| Crystal | Symmetry | Functional | Result |
|---|---|---|---|
| TaVFe2Sb2 | Pm | r²SCAN | electron effective mass 0.51 m_0 |
| MgHfPd6 | P4/mmm, no. 123 | r²SCAN | DOS at E_F 0.64 per eV per atom |